a fit to the RPA's screening (on r2SCAN's bands) run on rhombohedral yttrium oxyfluoride finished: inverse screening length μ = 1.46 Å⁻¹
r2SCAN run on monoclinic ReIrSi₂ (P2₁, monoclinic) finished: average volume per atom = 14 Å³ per atom
r2SCAN, quasi-harmonic to first order run on trigonal LaAlTeO₆ (P312, trigonal) finished: r²SCAN orientation-averaged coefficient of linear thermal expansion at room temperature = 4.1 10⁻⁶/K, r2SCAN average linear TEC in the range 300–1000 K = 5.4 10⁻⁶/K, average Grüneisen parameter at room temperature (r2SCAN) = 0.78, r2SCAN thermal pressure coefficient at room temperature = 1.78 MPa/K
r2SCAN run on rock-salt germanium monoselenide (Fm-3m, cubic) finished: crystal density = 5.67 g/cm³, cohesive energy = 3.34 eV atom⁻¹, density of states at the Fermi level = 0.003 per eV per atom; vs expt.: GeSe (Pnma): density = 5.6 g/cm³, cohesive energy = 642 kJ/mol (heats of formation)